Calculated properties

According to DFT-PBE, AlCr2NbP4 (Pm) (P = 6 GPa) has a unit-cell parameter a of 5.821 angstrom, a b of 3.334 angstrom, a c-axis lattice parameter of 6.216 angstrom, a mass per unit volume of 5.056 g/cm^3, an average nearest-neighbour interatomic distance of 2.382 angstrom and an average of the 6 shortest interatomic distances from the Al site of 2.421 angstrom.
According to DFT (LDA), a sheet of PdTaNbSe6 has a unit-cell parameter a of 3.308 angstrom, a b of 18.53 angstrom, an average nearest-neighbour interatomic distance of 2.502 angstrom, a thickness excluding van der Waals radii of 3.912 angstrom, a d_min(Pd–first shell) of 2.428 angstrom and a d_max from Pd to its first coordination shell of 2.436 angstrom.
At the PBE+U level, olivine manganese(III) phosphate shows a unit-cell parameter a of 8.612 angstrom, a b of 6.661 angstrom and a c-axis lattice parameter of 4.817 angstrom.
At the DFT-PBEsol level, CN2Sr6Te (P4/mmm) (P = 6 GPa) shows a unit-cell parameter a of 4.836 angstrom, a c-axis lattice parameter of 9.782 angstrom, a mass per unit volume of 5.033 g/cm^3, an average nearest-neighbour interatomic distance of 2.613 angstrom, a d_min(Sr–first shell) of 2.413 angstrom and a d_max from Sr to its first coordination shell of 2.479 angstrom.
According to DFT-PBEsol, a sheet of TaNbTe4 has a unit-cell parameter a of 3.627 angstrom, a b of 6.328 angstrom, an average nearest-neighbour interatomic distance of 2.777 angstrom and a thickness excluding van der Waals radii of 3.753 angstrom.
According to DFT-PBEsol, NiSi2Ti (P4/mmm) (+2% (001) biaxial strain) has a unit-cell parameter a of 3.852 angstrom, a c-axis lattice parameter of 3.441 angstrom, a mass per unit volume of 5.293 g/cm^3, an average nearest-neighbour interatomic distance of 2.583 angstrom, a d_min(Si–first shell) of 2.583 angstrom and a d_max from Si to its first coordination shell of 2.724 angstrom.
At the DFT-PBEsol level, Sr5Bi3 (P63/mcm) (-0.75% uniaxial strain along [11-20]) shows a unit-cell parameter a of 9.634 angstrom, a c-axis lattice parameter of 7.425 angstrom, a mass per unit volume of 5.954 g/cm^3, an average nearest-neighbour interatomic distance of 3.346 angstrom, a d_min(Sr–first shell) of 3.295 angstrom and a d_max from Sr to its first coordination shell of 4.104 angstrom. Experiment gives unstrained Sr5Bi3 (Mn5Si3 type, P63/mcm) a = 9.63, c = 7.63 Å (X-ray diffraction) and a density of 5.77 g/cm³ (X-ray diffraction).
According to r2SCAN+D3(BJ), HfS8Sn3 (P-4m2) (P = 6 GPa) has a unit-cell parameter a of 4.208 angstrom, a c-axis lattice parameter of 13.86 angstrom, a mass per unit volume of 5.350 g/cm^3, an average nearest-neighbour interatomic distance of 2.442 angstrom, a d_min(Hf–first shell) of 2.411 angstrom and a d_max from Hf to its first coordination shell of 2.411 angstrom.
At the DFT-r2SCAN level, ThSi2 (I41/amd) shows a unit-cell parameter a of 4.141 angstrom, a c-axis lattice parameter of 14.37 angstrom, a mass per unit volume of 7.768 g/cm^3, an average nearest-neighbour interatomic distance of 2.647 angstrom and a shortest Th–X distance (X any atom) of 3.164 angstrom. When it is measured, a = 4.134, c = 14.375 Å (ThSi2 type (tI12)) and the density is 7.9 g/cm³ (tetragonal, 298 K).
According to rev-vdW-DF2, Bi2Cd2Te5 (P-3m1) (uniaxially strained by -0.75% along [1-100]) has a unit-cell parameter a of 4.503 angstrom, a c-axis lattice parameter of 17.17 angstrom, a mass per unit volume of 7.017 g/cm^3, an average nearest-neighbour interatomic distance of 2.982 angstrom, a d_min(Cd–first shell) of 2.772 angstrom and a d_max from Cd to its first coordination shell of 2.773 angstrom.
According to DFT (LDA), NbO5Ta (Pm) (uniaxially strained by -1% along [001]) has a unit-cell parameter a of 3.799 angstrom, a b of 3.809 angstrom, a c-axis lattice parameter of 6.646 angstrom, a mass per unit volume of 6.310 g/cm^3, a d_max from O to its first coordination shell of 2.220 angstrom and a mean lateral strain ε_lat of 0.509 %.
At the DFT-PBEsol level, C3NZr4 (R-3m) (-2.25% (0001) biaxial strain) shows a unit-cell parameter a of 3.212 angstrom, a c-axis lattice parameter of 32.54 angstrom, a mass per unit volume of 7.112 g/cm^3, an average nearest-neighbour interatomic distance of 2.276 angstrom, a d_min(C–first shell) of 2.256 angstrom and a d_max from C to its first coordination shell of 2.331 angstrom.
According to rev-vdW-DF2, Ge4SSe3 (Pm) (-1% (001) biaxial strain) has a unit-cell parameter a of 4.329 angstrom, a b of 3.803 angstrom, a c-axis lattice parameter of 10.97 angstrom, a mass per unit volume of 5.145 g/cm^3, an average nearest-neighbour interatomic distance of 2.538 angstrom and a d_min(Ge–first shell) of 2.436 angstrom.
At the r2SCAN+D3(BJ) level, Mg2CdSn5O8 (Pm) shows a unit-cell parameter a of 7.972 angstrom, a b of 3.605 angstrom, a c-axis lattice parameter of 9.720 angstrom, a mass per unit volume of 5.406 g/cm^3, an average nearest-neighbour interatomic distance of 2.091 angstrom and a β (conventional cell) of 104.0 °.
At the DFT-PBE level, GaBP2 (P3m1) (-1% uniaxial strain along [0001]) shows a unit-cell parameter a of 3.530 angstrom, a c-axis lattice parameter of 5.898 angstrom, a mass per unit volume of 3.718 g/cm^3, an average nearest-neighbour interatomic distance of 2.083 angstrom, a d_min(P–first shell) of 1.973 angstrom and a d_max from P to its first coordination shell of 2.340 angstrom.
At the DFT-PBEsol level, WTiV2Si4 (Pmm2) (-2.25% biaxial strain in the (100) plane) shows a unit-cell parameter a of 3.114 angstrom, a b of 7.632 angstrom, a c-axis lattice parameter of 4.521 angstrom, a mass per unit volume of 6.892 g/cm^3, an average nearest-neighbour interatomic distance of 2.501 angstrom and a d_min(V–first shell) of 2.467 angstrom.